Computed values

* ZnCo₄Cr₃ (R-3m): rev-vdW-DF2 net moment 1.0 μB/atom
* Co4Hf3V (Im-3m): r²SCAN-L net moment 0.6 μB/atom
* MoCs₂F₅ (P4/mmm), -0.75% (001) biaxial strain: DFT (LDA) (remark: not the ground state) net moment 0.4 μB/atom
* NiLiBr₄ (I-4): r²SCAN0 (remark: not the ground state) net moment 0.5 μB/atom
* Fe3CoNi2 (P4/mmm): HISS (remark: doubtful: the cell isn't fully relaxed) net moment 2.2 μB/atom
* Ge₂MnSe₄ (R-3m): DFT-HSE06 net moment 0.5 μB/atom
* Cu₂V₂TiTa₃ (Pmm2): rev-vdW-DF2+SOC net moment 0.1 μB/atom
* L12 Pd₃Cr (Pm-3m), -1.5% strain along [001], no Poisson relaxation: DFT (LDA) net moment 0.0 μB/atom
* GaRu₂Cr (Fm-3m): AM05 net moment 0.3 μB/atom
* In₃Cu₂TiZr₂ (Amm2): DFT-HSE06 net moment 0.1 μB/atom
* Fe₄Cr (I4/mmm): rVV10 (remark: doubtful) net moment 1.6 μB/atom
* PbMnSr₂Te₄ (P2/m), in the Sr₂CaPbTe₄ lattice: optPBE-vdW net moment 0.6 μB/atom